At the DFT (LDA) level, AlBaGeH (space group P3m1, No. 156) (-2.25% strain along [0001], no Poisson relaxation) shows a calculated smallest direct gap of 1.236 eV.
Measurements on unstrained BaGeHgSe4 (orthorhombic, Ama2) find a band gap of 2.49 eV. At the DFT (PBE) level, BaGeHgSe<sub>4</sub> (space group Ama2, No. 40) (+5.4% [001]/[010] shear strain) shows a calculated E<sub>g</sub> of 1.33 eV.
According to HSE06@PBE, KLaO<sub>6</sub>Zr<sub>2</sub> (space group I-42m, No. 121) has a calculated smallest direct gap of 5.644 eV.
According to DFT (PBEsol), ordered CdSe<sub>0.5</sub>Te<sub>0.5</sub> (space group P3m1, No. 156) has a formation enthalpy of -0.45 eV per atom.
At the DFT (LDA) level, O<sub>3</sub>PbSn<sub>2</sub> (space group P4/nmm, No. 129) shows a V/N of 17.5 Å³/atom.
At the DFT (PBEsol) level, O<sub>6</sub>Pb<sub>2</sub>ScTa (space group Amm2, No. 38) (uniaxial strain ε = -0.5% along [001]) shows a calculated E<sub>g</sub> of 2.75 eV.
At the MACE-MPA-0 (machine-learned potential) level, AlGa<sub>4</sub>InSb<sub>6</sub> (space group P3m1, No. 156) (remark: without LO-TO splitting) shows a highest Γ-point phonon frequency of 291 cm-1.
According to DFT (PBEsol), AlAs<sub>6</sub>Ga<sub>3</sub>In<sub>2</sub> (space group P3m1, No. 156) (remark: doubtful) has a Hill shear modulus of 28.68 GPa, a VRH-averaged elastic modulus E of 74.80 GPa, a c<sub>11</sub> of 101.2 GPa, a c<sub>12</sub> of 53.76 GPa, a c<sub>13</sub> of 33.82 GPa and a c<sub>33</sub> of 127.5 GPa.
At the DFT (PBE) level, an atomically thin sheet of TaS<sub>2</sub> (tantalum disulfide) (in-plane ε<sub>xx</sub> = ε<sub>yy</sub> = +1.5%) shows an electron work function of 6.02 eV.
At the DFT (PBE) level, ZrTl (space group P4/nmm) (on the lattice of ZrAg) shows a mean density of states in a window of roughly ±0.2 eV centred on E<sub>F</sub> of 1.126 states/eV per atom and a ⟨v<sub>F</sub>⟩ of 3.007 10⁵ m/s.
According to DFT (LDA), HgZnSSe (space group R3m) (+3% biaxial strain in the (0001) plane) has a V/N of 23.9 Å³/atom.
At the DFT (PBE) level, CoCuLa (space group Pnma, No. 62) shows an a of 6.930 Å, a lattice parameter b of 3.921 Å and a lattice parameter c of 8.112 Å.
According to DFT (PBEsol), HfGeO<sub>4</sub> (hafnium germanate) (space group P-42<sub>1</sub>m, No. 113) (remark: without LO-TO splitting) has a highest Γ-point phonon frequency of 812 cm-1.
According to DFT (LDA), half-Heusler ScPtSb (space group F-43m) has a calculated E<sub>g</sub> of 0.68 eV.
According to DFT (PBEsol), CdPSbSn (space group R3m, No. 160) has a V/N of 29.9 Å³/atom.
According to HSEsol, CrO<sub>3</sub>Zr (space group Pnma, No. 62) (remark: not the ground state) has a highest spin moment of any atom of 3.708 Bohr magnetons.